First-principles data

Crystal, Space group, Theory, Density [g/cm3], ΔE vs. competing phases [meV atom⁻¹], Cohesive energy of the solid [eV atom⁻¹], lab value
orthorhombic SrRbI₃, Cmcm, r²SCAN+rVV10, 4.15, -1, 3.30, -
tetragonal HfBa₂O₄, I4/mmm, DFT-r2SCAN, 7.34, -10, 6.54, -
Heusler TiFe₂Si, -, DFT-r2SCAN, 6.94, -36, 5.19, -
perovskite barium metastannate, -, DFT-r2SCAN, 7.15, -35, 5.20, "density 7.24 g/cm³ (cubic, 298 K)"